1. CuY [Pm3̄m, #221], neutral missing Y atom, calculated in a cell of 32 atoms: GGA-PBEsol density of states within about 0.4 eV of the Fermi level 0.720 states/eV per atom